DFT results

PBEsol run on Ba2 Co1 Cu1 O6 (P-3m1), -4.5% [0001] uniaxial strain finished: volume = 12.8 Å³ per atom
MACE-MPA-0+D3(BJ) (machine-learned potential) run on Hf1 O8 Si2 Ti1 (P2) finished: ΔHf = -3.10 eV per atom
LDA (VWN) run on hexagonal Ag2O (P-3m1) finished: calculated band gap = 0.00 eV; vs measured: Ag2O (Pn-3m): band gap 1.2 eV (300 K)
r²SCAN0 run on Pb1 Se1 Te1 Zn1 (R3m) finished: calculated lowest direct bandgap = 2.753 eV
PET-OMat-S (machine-learned potential) run on Cr1 Mn1 O3 (R3) finished: compression modulus = 175 GPa
SevenNet-l3i5 (machine-learned potential) run on Cd2 Ga1 Nb1 O6 (P4/mmm) finished: volume = 12.5 Å³ per atom
LDA run on Co1 Fe1 Ga2 (P4/mmm) finished: net spin moment = 0.09 Bohr magnetons per atom
PET-MAD-S 1.6 (machine-learned potential) run on ordered Hg0.5Zn0.5S (P63mc) finished: volume = 22.6 Å³ per atom
PBEsol run on Th2Zn (I4/mcm) finished: elastic modulus C33 = 107.3 GPa, elastic modulus C44 = 41.50 GPa, νH = 0.308, polycrystalline P-wave velocity = 3.244 km/s, polycrystalline shear wave velocity = 1.708 km/s, ΘD (elastic) = 192.7 K
PBE run on lanthanum lutetium oxide (P3m1) finished: volume = 14.9 Å³ per atom
PBE run on NaTaS3 (R3c) finished: lowest q = 0 optical phonon frequency ν_opt (minus sign if imaginary) = 56.65 cm-1
mBJ run on Al3 N11 Si6 (P4bm) finished: calculated band gap = 2.52 eV